{"formula": "bare TiN(100) versus amorphous SiO2 with 4.1 OH per nm²", "case": "initial uptake of tricarbonyl(trimethylenemethane)ruthenium after the inhibitor CF3COOH (100 Pa; a layer with a one-molecule gap in each cell wherever it stays), precursor at 10 Pa", "xc": "transition-state theory on r²SCAN+rVV10 (no better than guessing on published processes)", "remark": "this method missed its lab check on sticking probabilities; first steps on ideal surfaces, not a film's selectivity; one patch of a glass that a learned potential made; the limits are for a further step that takes 1 s or no time; the reference surface relaxed to a lower form; the slab has a lower form; this approach missed its lab check on selectivity; uptake on TiN(100) is rough", "lower-bound estimate of the decadic logarithm of the uptake-rate ratio of TiN(100) to SiO2 at 150 °C": -13.6, "lower-bound estimate of the decadic logarithm of the uptake-rate ratio of TiN(100) to SiO2 at 250 °C": -13.3, "upper bound on log10(r_TiN(100)/r_SiO2) at 150 °C": -2.6, "upper bound on log10(r_TiN(100)/r_SiO2) at 250 °C": -0.8}